polar orthorhombic (Pca21) HfO2 with N on 3.12% of the anion sites and compensating vacancies on 1.56% of the O sites, (001) film at +2% biaxial strain, Hf32O61N2 cell
functional: HSE06 on r²SCAN+rVV10 geometries
remark: not checked against measurements
calculated band gap (counting any defect levels): 4.6 eV

anatase TiO2 with 5 Hf for Ti in 8 formula units, one quasi-random cell, stress-free, space group P2
functional: DD-PBE0 on r²SCAN+rVV10 geometries
remark: not checked against measurements
calculated band gap: 4.8 eV

wurtzite AlN containing 33.3 at.% gadolinium relative to total cations, (0001) epitaxial film, +1% biaxial strain, alloy modeled by one Al₃₂Gd₁₆N₄₈ SQS
functional: HSE06 on r²SCAN+rVV10 geometries
remark: this method missed its lab check; 4f levels left out
calculated band gap (counting any defect levels): 3.6 eV

P42/nmc tetragonal ZrO₂, Bi on 6.25% of cation sites, compensating O vacancies on 1.56% of O sites, fully relaxed Zr₃₀Bi₂O₆₃ supercell, one special quasi-random structure
functional: HSE06
remark: not checked against measurements; the tetragonal cell is distorted, and is tetragonal only on average
calculated band gap (counting any defect levels): 4.6 eV

monoclinic P21/c ZrO₂ with 12.5% cation-site Dy doping and 3.12% of O sites vacant for charge compensation, fully relaxed Zr₂₈Dy₄O₆₂ supercell, one special quasi-random structure
functional: HSE06 on r²SCAN+rVV10 geometries
remark: not checked against measurements; 4f levels left out
calculated band gap (counting any defect levels): 5.1 eV

TiO₂ with a rutile-type crystal structure, (111) epilayer with 0% biaxial strain, sp. gr. P42/mnm
functional: HSE06 on r²SCAN+rVV10 geometries
remark: not checked against measurements
calculated band gap: 3.4 eV

Ga-substituted perovskite CaTiO₃ (1 Ga_Ti + 1 H_i per 8 f.u.), relaxed to zero stress, lowest-energy configuration sampled, SG P1
functional: DD-PBE0 on r²SCAN+rVV10 geometries
remark: not checked against measurements
calculated band gap: 4.0 eV

rutile-type TiO₂ with 2 substitutional Y on the Ti sublattice and 1 vacancy on the O sublattice per 8-formula-unit cell, fully strained (110) epilayer on RuO₂, lowest-energy configuration sampled, SG Cm
functional: HSE06 on r²SCAN+rVV10 geometries
remark: not checked against measurements; the rutile cell is partly reconstructed; for one orientation of the dopants
calculated band gap: 4.4 eV

AlN:Sc (50 cat%), layered hexagonal structure with the layers fixed flat, on a wurtzite-phase (0001) template at -2% epitaxial strain, single quasirandom Al₂₄Sc₂₄N₄₈ supercell
functional: HSE06 on r²SCAN+rVV10 geometries
remark: this method missed its lab check
calculated band gap (counting any defect levels): 2.0 eV

monoclinic (P21/c) ZrO2 with Sr on 6.25% of the cation sites and compensating vacancies on 3.12% of the O sites, clamped to the polar phase's (001) plane at -2% biaxial strain, in its own lowest orientation, one quasi-random Zr30Sr2O62 cell
functional: HSE06 on r²SCAN+rVV10 geometries
remark: not checked against measurements
calculated band gap (counting any defect levels): 5.0 eV

AlN:Sc (33.3 cat%), layered hexagonal structure with the layers fixed flat, on a wurtzite-phase (0001) template at -1% epitaxial strain, single quasirandom Al₃₂Sc₁₆N₄₈ supercell
functional: GGA-PBEsol
remark: the same calculation in HSE06 missed its lab check
calculated band gap (counting any defect levels): 1.3 eV

HfO₂:Ni (Pca2₁, 3.12% cation-site substitution, 1.56% of O sites vacant for charge balance), fully relaxed Hf₃₁NiO₆₃ supercell, one special quasi-random structure
functional: r²SCAN
remark: not checked against measurements
calculated band gap (counting any defect levels): 2.7 eV

monoclinic (P21/c) Hf0.5Zr0.5O2 with Bi on 12.5% of the cation sites and compensating vacancies on 3.12% of the O sites, stress-free, one quasi-random Hf14Zr14Bi4O62 cell
functional: r²SCAN+rVV10
remark: not checked against measurements
calculated band gap (counting any defect levels): 2.9 eV

polar orthorhombic (Pca21) Hf0.5Zr0.5O2 with Al on 6.25% of the cation sites and compensating vacancies on 1.56% of the O sites, (001) film at -3% biaxial strain, one quasi-random Hf15Zr15Al2O63 cell, uniform polarization reversal with the polar and spacer layers swapping roles
functional: HSE06 on r²SCAN+rVV10 geometries
calculated band gap (at the transition state): 5.1 eV

antipolar orthorhombic Pbca HfO₂ with cation fractions of 3.12% indium and 3.12% niobium, fully relaxed Hf₃₀InNbO₆₄ supercell, one special quasi-random structure
functional: r²SCAN
remark: not checked against measurements
calculated band gap (counting any defect levels): 3.6 eV

anatase TiO₂:In,Mo (2 In and 1 Mo at Ti sites, 8-formula-unit cell), relaxed to zero stress, lowest-energy configuration sampled, SG P1
functional: HSE06 on r²SCAN+rVV10 geometries
remark: not checked against measurements
calculated band gap: 3.7 eV

(Ca, Zr)-codoped w-AlN with Ca on 8.33% and Zr on 8.33% of cation sites, (0001) epitaxial film, -1% biaxial strain, alloy modeled by one Al₄₀Ca₄Zr₄N₄₈ SQS
functional: HSE06 on r²SCAN+rVV10 geometries
remark: this method missed its lab check
calculated band gap (counting any defect levels): 3.5 eV

wurtzite AlN containing 33.3 at.% lutetium relative to total cations, ε = -1% (biaxial), (0001) film, Al₃₂Lu₁₆N₄₈ SQS supercell, collective wurtzite-to-wurtzite inversion via the layered-hexagonal geometry
functional: HSE06 on r²SCAN+rVV10 geometries
calculated band gap (at the transition state): 2.7 eV

SnS-structured monolayer GeSe, biaxial strain of -1%, optimized from a polar starting geometry
functional: r²SCAN
remark: not checked against measurements
calculated band gap: 1.6 eV

ZnO (wurtzite, [V_O] = 4.17% of O sites, uncompensated), Zn₄₈O₄₆ cell at zero stress, most favorable ferroelectric switching path found without constraints in 48 formula units
functional: HSE06 on r²SCAN+rVV10 geometries
calculated band gap (at the transition state): 2.8 eV

wurtzite Al₀.₇₅Sc₀.₂₅N containing 12.5 at.% indium relative to total cations, fully relaxed Al₃₀Sc₁₂In₆N₄₈ supercell, one special quasi-random structure
functional: r²SCAN+rVV10
remark: the same calculation in HSE06 missed its lab check
calculated band gap (counting any defect levels): 3.4 eV

α-PbO₂-type polymorph of TiO₂ with 2 substitutional Al (Ti site) and 1 O vacancy per 16 TiO₂ units, single SQS, zero stress, space group P1
functional: HSE06 on r²SCAN+rVV10 geometries
remark: not checked against measurements; the α-PbO2-type cell's phonons weren't tested
calculated band gap: 4.2 eV

ZrO₂:Y (Pca2₁, 6.25% cation-site substitution, 1.56% of O sites vacant for charge balance), fully relaxed Zr₃₀Y₂O₆₃ supercell, one special quasi-random structure
functional: HSE06 on r²SCAN+rVV10 geometries
remark: not checked against measurements
calculated band gap (counting any defect levels): 4.8 eV

tetragonal HfO₂ (P42/nmc), coherent with the (011) plane of the polar phase at +2% biaxial strain, in its own most stable orientation
functional: HSE06 on r²SCAN+rVV10 geometries
remark: not checked against measurements; the tetragonal cell is distorted, and is tetragonal only on average
calculated band gap: 6.0 eV